Simulation summary

V2O5 [Cc, monoclinic]
functional: r²SCAN
electronic dielectric constant: 5.20
ε0 − ε∞: 19.8
optical index n: 2.28
Δn: 0.436
R (below Eg): 0.152
αel: 13.1 Å³ per formula unit
lab value: V2O5 (Pmmn): electronic permittivity = 4, refractive index = 2.42

AgB4O6F [C2, monoclinic], free holes
functional: HSE06+SOC
remark: The holes are so heavy that they may hop rather than move in bands, which the calculation assumes
thermoelectric power at 900 K and a carrier density of 1e+18 cm⁻³: 845 uV/K
thermoelectric power at 900 K and a carrier density of 1e+19 cm⁻³: 647 uV/K
thermoelectric power at 900 K and a carrier density of 1e+20 cm⁻³: 448 uV/K
thermoelectric power at 900 K and a carrier density of 1e+21 cm⁻³: 246 uV/K

Ga2Al2Sb2O9 [Pbam]
functional: r²SCAN
upper limit of the phonon spectrum: 905 1/cm
highest zone-centre LO frequency: 905 1/cm
arithmetic mean of the phonon frequencies: 398 1/cm
Debye temperature θD from the average phonon frequency: 763 K
widest phononic band gap: 56 1/cm
zero-point vibrational energy (ZPVE): 74.0 meV atom⁻¹

Sr4Ru4O11 [Pm, monoclinic]
functional: r²SCAN
formation enthalpy: -2.0 eV atom⁻¹